First-principles data

PET-MAD-S 1.6 (machine-learned potential) run on Ca2MgSe3 (Immm) finished: volume = 24.3 Å^3/atom
vdW-DF-cx run on Ir3Ga (Cmmm) finished: ΔEf = -0.15 eV atom⁻¹
r2SCAN meta-GGA run on BeZn3Te4 (I-42m), +1% biaxial strain in the (001) plane finished: lattice strain perpendicular to the (001) planes = -1.025 %
HSEsol run on TaSiP (P4/nmm), on the lattice of TaSiAs finished: density of states within about 0.2 eV of the Fermi energy = 0.179 states/eV per atom
DFT-LDA run on SbS (P-3m1) (remark: doubtful: it relaxed to a cell whose proportions differ from the given one's by over 8%; without LO-TO splitting) finished: highest Γ-point phonon frequency = 276 cm^-1
HSE06+BSE run on YHBrI (P63mc), +2% uniaxial strain along [0001] finished: binding energy of the first direct exciton = 0.456 eV, 589 nm refractive index with excitonic contributions included = 2.438
r2SCAN meta-GGA run on AlSn3Cu2 (Fmm2), uniaxial strain ∥ [010]: -1.2% finished: minimum optical phonon frequency ω_min at the Γ point (imaginary modes negative) = 71.57 cm^-1
rev-vdW-DF2 run on CaCdPH (R-3m) finished: ΘD (elastic) = 363.2 K